Simulation summary

With r2SCAN+rVV10, we obtain for CdSn3Zn2O6 (Cmm2) a volume of 16.8 Å³ per atom. Calculations on Si4CSn3 (Pmm2) with r²SCAN yield a lattice constant a of 3.933 Å, a lattice constant b of 7.988 Å, a lattice constant c of 5.590 Å, a density of 4.543 g/cm³, a mean distance to the nearest neighbour of 2.258 Å and a shortest distance from Si to its first shell of neighbours of 1.922 Å. With PBEsol, we obtain for Hf4Ag3AuCu16 (P-43m) (at a pressure of 3 GPa) a density of states within about 0.4 eV of the Fermi level of 0.433 states/eV per atom. Calculations on Ga2Te3 (Imm2) with vdW-DF-C09 yield a bulk modulus of 39 GPa.